{"formula": "SrCoZnGa2", "sg": "P4/mmm", "xc": "MACE-MPA-0 (machine-learned potential)", "atomic volume [Å³ per atom]": 20.1}
{"formula": "intermetallic TiW2Ga3", "sg": "Cmmm, #65", "xc": "DFT-r2SCAN", "atomic volume [Å³ per atom]": 15.3}
{"formula": "Ag2SbGaSe4", "sg": "Fmm2, #42", "xc": "DFT-PBEsol", "remark": "doubtful: it relaxed to a cell whose proportions differ from the given one's by over 8%", "atomic volume [Å³ per atom]": 25.5}
{"formula": "BeHg4Se5 (beryllium mercury selenide)", "sg": "I-4, #82", "xc": "SOGGA", "atomic volume [Å³ per atom]": 25.6}